DFT results

Q: What does scalar-relativistic CCSD(T) give for the As–Bi pair (neutral atoms, isolated) (lowest electronic state found, head-on collision, vs. center-of-mass energy) (remark: not checked against measurements; lacks spin-orbit coupling, which matters here)?
A: The apsis of the collision at 1 eV is 1.918 Å, the apsis of the collision at 3 eV is 1.845 Å, the apsis of the collision at 10 eV is 1.684 Å, the apsis of the collision at 30 eV is 1.468 Å and the apsis of the collision at 100 eV is 1.192 Å.

Q: What does scalar-relativistic LDA give for the Na–W pair (neutral atoms, isolated) (lowest electronic state found, head-on collision, vs. center-of-mass energy) (remark: not checked against measurements)?
A: The apsis of the collision at 300 eV is 0.738 Å, the apsis of the collision at 1000 eV is 0.526 Å and the apsis of the collision at 3000 eV is 0.3618 Å.

Q: What does scalar-relativistic PBE0 give for an isolated pair of neutral Sr and Cd atoms (lowest electronic state found, head-on collision, by centre-of-mass energy) (remark: not checked against measurements)?
A: The apsis of the collision at 1 eV is 2.727 Å, the apsis of the collision at 3 eV is 2.317 Å, the apsis of the collision at 10 eV is 1.861 Å, the apsis of the collision at 30 eV is 1.507 Å, the apsis of the collision at 100 eV is 1.180 Å and the apsis of the collision at 300 eV is 0.925 Å.

Task: estimate the scalar-relativistic MP2 result for the Ti–Y pair (neutral atoms, isolated) (lowest electronic state found, head-on collision, vs. center-of-mass energy) (remark: not checked against measurements; less sure, as one determinant describes the pair poorly; far from CCSD(T), as second order isn't enough).
Answer: apsis of the collision at 3 eV 1.680 Å

Task: estimate the scalar-relativistic r2SCAN result for an isolated pair of neutral Ge and Cd atoms (lowest electronic state found, head-on collision, by centre-of-mass energy) (remark: not checked against measurements).
Answer: apsis of the collision at 1000 eV 0.636 Å and apsis of the collision at 3000 eV 0.4586 Å

Task: estimate the scalar-relativistic Hartree-Fock result for the H–P pair (neutral atoms, isolated) (lowest electronic state found, head-on collision, vs. center-of-mass energy) (remark: not checked against measurements).
Answer: apsis of the collision at 1000 eV 0.1139 Å and apsis of the collision at 3000 eV 0.0518 Å

Q: What does scalar-relativistic CCSD(T) give for the Al–Pt pair (neutral atoms, isolated) (lowest electronic state found, head-on collision, vs. center-of-mass energy) (remark: not checked against measurements)?
A: The apsis of the collision at 300 eV is 0.798 Å.

Q: What does scalar-relativistic CCSD(T) give for the K–Ca pair (neutral atoms, isolated) (lowest electronic state found, head-on collision, vs. center-of-mass energy) (remark: not checked against measurements)?
A: The apsis of the collision at 1000 eV is 0.474 Å and the apsis of the collision at 3000 eV is 0.3081 Å.

Q: What does scalar-relativistic Hartree-Fock give for the Ca–Zn pair (neutral atoms, isolated) (lowest electronic state found, head-on collision, vs. center-of-mass energy) (remark: not checked against measurements)?
A: The apsis of the collision at 1 eV is 2.720 Å, the apsis of the collision at 3 eV is 2.177 Å, the apsis of the collision at 10 eV is 1.678 Å, the apsis of the collision at 30 eV is 1.299 Å, the apsis of the collision at 100 eV is 0.976 Å and the apsis of the collision at 300 eV is 0.723 Å.

Q: What does scalar-relativistic LDA give for the Si–I pair (neutral atoms, isolated) (lowest electronic state found, head-on collision, vs. center-of-mass energy) (remark: not checked against measurements)?
A: The apsis of the collision at 1000 eV is 0.560 Å and the apsis of the collision at 3000 eV is 0.376 Å.

Task: estimate the scalar-relativistic LDA result for the F–Rb pair (neutral atoms, isolated) (lowest electronic state found, head-on collision, vs. center-of-mass energy) (remark: not checked against measurements).
Answer: apsis of the collision at 1 eV 1.501 Å, apsis of the collision at 3 eV 1.442 Å, apsis of the collision at 10 eV 1.296 Å, apsis of the collision at 30 eV 1.091 Å, apsis of the collision at 100 eV 0.859 Å and apsis of the collision at 300 eV 0.656 Å

Task: estimate the scalar-relativistic CCSD(T) result for the Hg–Bi pair (neutral atoms, isolated) (lowest electronic state found, head-on collision, vs. center-of-mass energy) (remark: not checked against measurements).
Answer: apsis of the collision at 300 eV 1.083 Å

Q: What does scalar-relativistic PBE0 give for the H–Ba pair (neutral atoms, isolated) (lowest electronic state found, head-on collision, vs. center-of-mass energy) (remark: not checked against measurements)?
A: The apsis of the collision at 1 eV is 1.464 Å, the apsis of the collision at 3 eV is 1.335 Å, the apsis of the collision at 10 eV is 1.100 Å, the apsis of the collision at 30 eV is 0.849 Å, the apsis of the collision at 100 eV is 0.583 Å and the apsis of the collision at 300 eV is 0.3747 Å.

Task: estimate the scalar-relativistic CCSD(T) result for the O–Tc pair (neutral atoms, isolated) (lowest electronic state found, head-on collision, vs. center-of-mass energy) (remark: not checked against measurements).
Answer: apsis of the collision at 1 eV 1.299 Å, apsis of the collision at 3 eV 1.257 Å, apsis of the collision at 10 eV 1.159 Å, apsis of the collision at 30 eV 1.014 Å, apsis of the collision at 100 eV 0.821 Å and apsis of the collision at 300 eV 0.642 Å

Q: What does scalar-relativistic Hartree-Fock give for the Hf–Pb pair (neutral atoms, isolated) (lowest electronic state found, head-on collision, vs. center-of-mass energy) (remark: not checked against measurements)?
A: The apsis of the collision at 300 eV is 1.029 Å, the apsis of the collision at 1000 eV is 0.780 Å and the apsis of the collision at 3000 eV is 0.589 Å.

Q: What does scalar-relativistic CCSD(T) give for an isolated pair of neutral Mg and Hf atoms (lowest electronic state found, head-on collision, by centre-of-mass energy) (remark: not checked against measurements; lacks spin-orbit coupling, which matters here; less sure, as one determinant describes the pair poorly)?
A: The apsis of the collision at 1 eV is 2.317 Å.

Task: estimate the scalar-relativistic CCSD(T) result for the O–W pair (neutral atoms, isolated) (lowest electronic state found, head-on collision, vs. center-of-mass energy) (remark: not checked against measurements; lacks spin-orbit coupling, which matters here).
Answer: apsis of the collision at 1 eV 1.293 Å, apsis of the collision at 3 eV 1.263 Å, apsis of the collision at 10 eV 1.186 Å, apsis of the collision at 30 eV 1.056 Å and apsis of the collision at 100 eV 0.862 Å

Q: What does scalar-relativistic MP2 give for the Li–S pair (neutral atoms, isolated) (lowest electronic state found, head-on collision, vs. center-of-mass energy) (remark: not checked against measurements; less sure, as one determinant describes the pair poorly)?
A: The apsis of the collision at 1000 eV is 0.2217 Å.

Q: What does scalar-relativistic Hartree-Fock give for the Sr–Ba pair (neutral atoms, isolated) (lowest electronic state found, head-on collision, vs. center-of-mass energy) (remark: not checked against measurements)?
A: The apsis of the collision at 1 eV is 3.230 Å, the apsis of the collision at 3 eV is 2.600 Å, the apsis of the collision at 10 eV is 2.099 Å, the apsis of the collision at 30 eV is 1.702 Å, the apsis of the collision at 100 eV is 1.308 Å and the apsis of the collision at 300 eV is 0.986 Å.

Q: What does scalar-relativistic PBE0 give for the Na–Cs pair (neutral atoms, isolated) (lowest electronic state found, head-on collision, vs. center-of-mass energy) (remark: not checked against measurements)?
A: The apsis of the collision at 1000 eV is 0.525 Å.

Q: What does scalar-relativistic LDA give for an isolated system of two neutral sulfur atoms (lowest electronic state found, head-on collision, vs. center-of-mass energy) (remark: not checked against measurements)?
A: The apsis of the collision at 1 eV is 1.448 Å, the apsis of the collision at 3 eV is 1.407 Å, the apsis of the collision at 10 eV is 1.308 Å, the apsis of the collision at 30 eV is 1.153 Å, the apsis of the collision at 100 eV is 0.912 Å and the apsis of the collision at 300 eV is 0.648 Å.

Q: What does scalar-relativistic PBE0 give for the Li–Mg pair (neutral atoms, isolated) (lowest electronic state found, head-on collision, vs. center-of-mass energy) (remark: not checked against measurements)?
A: The apsis of the collision at 1000 eV is 0.1891 Å and the apsis of the collision at 3000 eV is 0.0979 Å.

Q: What does scalar-relativistic Hartree-Fock give for the Ga–Ta pair (neutral atoms, isolated) (lowest electronic state found, head-on collision, vs. center-of-mass energy) (remark: not checked against measurements; lacks spin-orbit coupling, which matters here)?
A: The apsis of the collision at 1 eV is 2.095 Å, the apsis of the collision at 3 eV is 1.943 Å, the apsis of the collision at 10 eV is 1.693 Å, the apsis of the collision at 30 eV is 1.413 Å and the apsis of the collision at 100 eV is 1.122 Å.

Task: estimate the scalar-relativistic MP2 result for the B–Os pair (neutral atoms, isolated) (lowest electronic state found, head-on collision, vs. center-of-mass energy) (remark: not checked against measurements; lacks spin-orbit coupling, which matters here).
Answer: apsis of the collision at 1 eV 1.342 Å, apsis of the collision at 3 eV 1.298 Å, apsis of the collision at 10 eV 1.192 Å, apsis of the collision at 30 eV 1.037 Å, apsis of the collision at 100 eV 0.818 Å and apsis of the collision at 300 eV 0.616 Å